{"compound": "zinc blende gallium monoarsenide (1 1 0)", "space_group": "F-43m", "system": "10.1 Å thin film", "expt.": "surface energy 0.87 J/m² ((110) face, fracture energy, fracture experiments)", "method": "PBEsol+D3(BJ)", "remark": "doubtful: it includes the strain energy of another functional's geometry", "surface energy [J/m²]": 1.01}
{"compound": "NaSnP (11-20)", "space_group": "P6_3mc", "system": "7.7 Å thin film", "method": "PBE", "remark": "doubtful: it includes the strain energy of another functional's geometry", "surface energy [J/m²]": 0.54}
{"compound": "NiFe (10-10)", "space_group": "R-3m", "system": "3.6 Å thin film", "method": "PBEsol", "surface energy [J/m²]": 2.63}
{"compound": "Zn3SSe2 (1 0 0)", "space_group": "Cmc2_1", "system": "11.7 Å thin film", "method": "PBE+D3(BJ)", "remark": "doubtful: it includes the strain energy of another functional's geometry", "surface energy [J/m²]": 0.60}